Q: What does r²SCAN give for the asymmetric 38.8° grain boundary (-8 -11 10)/(16 -5 -2) (Σ95) in fcc Ir?
A: The excess volume per unit interface area is 0.41 Å and the shortest iridium-iridium distance is 2.42 Å.

Task: estimate the r²SCAN result for the asymmetric 46.8° grain boundary (1 -12 8)/(14 -3 2) (Σ19) in CsCl-type NiAl.
Answer: excess volume per unit interface area 0.37 Å, shortest aluminum-aluminum distance 2.54 Å, closest Al-Ni approach 2.30 Å and shortest nickel-nickel distance 2.33 Å

Task: estimate the r²SCAN result for the asymmetric 44.4° grain boundary (1 -11 5)/(-1 -1 1) (Σ21) in CsCl-type RuAl.
Answer: excess volume per unit interface area 0.34 Å, shortest aluminum-aluminum distance 2.55 Å, closest Al-Ru approach 2.32 Å and shortest ruthenium-ruthenium distance 2.43 Å

Q: What does r²SCAN give for the asymmetric 70° grain boundary (10 -6 -4 1)/(8 -6 -2 -9) in hcp Ru?
A: The excess volume per unit interface area is 0.29 Å and the shortest ruthenium-ruthenium distance is 2.39 Å.